Computed values

Q: What does hybrid DFT (HSE06) give for PtK2Se2 [Immm] (+0.75% shear deformation between [100] and [010])?
A: The calculated Eg^dir is 2.614 eV.

Task: estimate the TASK result for Ba2ZnO3 [Cmc21].
Answer: electron effective mass 0.51 m0